Q: What does r²SCAN shifted to the HSE06 gap with spin–orbit coupling give for silver bismuth sulfide (AgBiS2) (space group R-3m, no. 166)?
A: The theoretical absorption onset relative to the band gap is 0.87 eV, the lowest photon energy with direct absorption coefficient α_dir ≥ 10 μm⁻¹ is 2.36 eV, the direct absorption coefficient at 589 nm is 0.00 per μm and the theoretical maximum power conversion efficiency of a 0.5 μm thick solar cell from direct absorption is 9.4 %.

Q: What does r²SCAN+rVV10 shifted to the HSE06 gap give for BiGaSe3 (space group Ama2, no. 40)?
A: The theoretical absorption onset relative to the band gap is 0.36 eV, the lowest photon energy with direct absorption coefficient α_dir ≥ 10 μm⁻¹ is 2.59 eV, the direct absorption coefficient at 589 nm is 0.65 per μm and the theoretical maximum power conversion efficiency of a 0.5 μm thick solar cell from direct absorption is 16.5 %.

Q: What does r²SCAN shifted to the HSE06 gap give for YVCo2Sb2 (space group Pmn2_1, no. 31)?
A: The theoretical absorption onset relative to the band gap is 0.15 eV, the lowest photon energy with direct absorption coefficient α_dir ≥ 10 μm⁻¹ is 1.70 eV, the direct absorption coefficient at 589 nm is 60 per μm and the theoretical maximum power conversion efficiency of a 0.5 μm thick solar cell from direct absorption is 28.9 %.

Q: What does r²SCAN shifted to the HSE06 gap with spin–orbit coupling give for Ca2YPaSb4 (space group P2/m, no. 10)?
A: The theoretical absorption onset relative to the band gap is 0.31 eV, the lowest photon energy with direct absorption coefficient α_dir ≥ 10 μm⁻¹ is 1.08 eV, the direct absorption coefficient at 589 nm is 44 per μm and the theoretical maximum power conversion efficiency of a 0.5 μm thick solar cell from direct absorption is 3.7 %.